Tl6Si2O7 in P-3, No. 147, (12-30)-oriented surface by DFT (r2SCAN) → surface energy 0.21 J/m2